Calculated properties

monoclinic zinc gallium indium oxide (Zn2GaIn3O8) in Cm, No. 8 / DFT-LDA / calculated band gap 0.8 eV